DFT results

crystal & system & method & Hirshfeld charge at the Ir center of the product [e] \\
\hline
gas-phase oxidative addition Ir(hfac)(CO) + H$_{2}$O → IrH(hfac)(OH)(CO) & hfac: hexafluoroacetylacetonate & ωB97X-D3(BJ) & 0.30 \\
gas-phase oxidative addition IrCp + NH3 → IrH(NH2)Cp & - & ωB97X-D3(BJ) & 0.10 \\